First-principles data

Q: What does DFT (PBE) give for Cs2Rb3KBr6 (space group Cmmm, no. 65)?
A: The electron effective mass is 0.33 m0.

Task: estimate the DFT-LDA result for InCdScO$_4$ (space group No. 160).
Answer: electron effective mass 0.22 m0

Task: estimate the DFT (PBE) result for NbTa$_5$O$_{15}$ (space group No. 1).
Answer: electron effective mass 2.68 m0

Q: What does DFT (PBEsol) give for GaBAl$_6$N$_8$ (space group No. 216)?
A: The electron effective mass is 0.43 m0.

Task: estimate the vdW-DF-cx result for Sc2InAlGaN5 (space group Cm).
Answer: electron effective mass 0.53 m0

Task: estimate the PBE+D3(BJ) result for Zn5S2Se2Te (space group I-4m2).
Answer: electron effective mass 0.10 m0

Task: estimate the mBJ result for Al3InP2Sb2 (space group Cm).
Answer: electron effective mass 0.29 m0

Q: What does DFT (PBE) give for Si$_3$C$_2$Ge (space group No. 20)?
A: The electron effective mass is 0.22 m0.